## trigonal TeSe (P3₂21, no. 154), +0.8% biaxial strain in the (0001) plane
PET-OMat-S+D3(BJ) (machine-learned potential) results
E_strain: 0.317 meV per atom
mean in-plane stress (negative in compression): 0.244 GPa

## trigonal NbSSe (P3m1, no. 156), +2.4% biaxial strain in the (0001) plane
GFN1-xTB (tight binding) results
average volume per atom: 16.8 Å3/atom

## tetragonal In₆AlAs₇ (I4̄m2, no. 119), -4.5% uniaxial strain along [110]
DFT-PBEsol results
calculated band gap: 0.00 eV

## tetragonal Al₂TeO₆ (P4̄2₁m, no. 113)
MACE-MPA-0+D3(BJ) (machine-learned potential) results
G_H: 97.95 GPa
E_Hill: 252.2 GPa
relative energy vs. P42/mnm ordering: 189.3 meV per atom

## rhombohedral ZrSiC₂ (R3m, no. 160), +2.25% uniaxial strain along [0001]
DFT-PBEsol results
remark: doubtful
ε_s: 21.5

## orthorhombic MgNiZn (Imma, no. 74), -2.25% uniaxial strain along [100], other dimensions held
DFT-PBEsol results
DOS near E_F (about ±0.2 eV): 0.420 states/eV per atom
E_strain: 4.569 meV per atom
σ (uniaxial, tension positive): -4.591 GPa

## cubic Si₄GeC₃ (P4̄3m, no. 215)
PET-OMat-S (machine-learned potential) results
min. optical phonon freq. at Γ (imag. as negative): 202.0 1/cm

## AlLuO3 (P3m1)
DFT-PBEsol results
average volume per atom: 11.4 Å3/atom

## ZnCl2 (I-42d)
HSE06@PBE results
calculated minimum direct band gap: 5.427 eV

## monoclinic RuNiSi₂ (P2₁, no. 4), -3.6% biaxial strain in the (001) plane, other dimensions held
PET-OMat-S+D3(BJ) (machine-learned potential) results
E_strain: 57.57 meV per atom
mean in-plane stress (negative in compression): -24.05 GPa

## TiMoTe4, sheet, -2% uniaxial strain along a shortest lattice vector
DFT-PBEsol results
lattice constant a: 3.213 Å
b-axis length: 6.450 Å
mean nearest-neighbor separation: 2.731 Å
z_max − z_min of the atomic positions: 4.215 Å
shortest center-to-vertex distance in the Ti coordination polyhedron: 2.717 Å
maximum distance from Ti to its first-shell neighbors: 3.213 Å

## monoclinic ordered In₀.₂₅Al₀.₇₅As (P2/m, no. 10), at 5 GPa
DFT (r2SCAN) results
DOS near E_F (about ±0.2 eV): 0.203 states/eV per atom

## tetragonal TiZn₂ (I4/mmm, no. 139)
DFT-PBEsol results
DOS near E_F (about ±0.4 eV): 0.663 states/eV per atom
ΔE relative to P63/mmc: -6.33 meV per atom

## orthorhombic Re₂MoO₉ (Cmmm, no. 65)
DFT-PBE results
enthalpy of formation: -1.67 eV/atom

## monoclinic Au₃CuSi₄ (P2/m, no. 10)
DFT-PBEsol results
average volume per atom: 16.8 Å3/atom

## tetragonal LaLuAl₂O₆ (P4/mmm, no. 123)
DFT-PBE results
calculated band gap: 3.26 eV